Simulation summary

We ran HSE06+D3(BJ) on monoclinic MoSSe in #8 (under biaxial strain of +0.75% in the (100) plane) and found that its volume is 17.9 Å³ per atom. We ran DFT-PBEsol on tetragonal iron disilicide (FeSi2) in #136 (remark: without LO-TO splitting) and found that its highest phonon wavenumber at q = 0 (without LO–TO splitting) is 516 cm⁻¹. When FePt3B2 in Fmm2 is calculated with PET-OMat-S (machine-learned potential), the formation energy is -0.01 eV/atom. When monoclinic As3BeCdSbSn2 in #8 ((001) biaxial strain, ε∥ = -3.6%, ε⊥ = 0) is calculated with SevenNet-0 (machine-learned potential), the strain energy is 25.37 meV atom⁻¹ and the mean in-plane stress σ∥ (positive = tensile) is -4.388 GPa.